crystal & symmetry & method & calculated minimum direct band gap [eV] \\
\hline
C₈H₄N₂O₂ & P2₁/c & LDA & 3.160 \\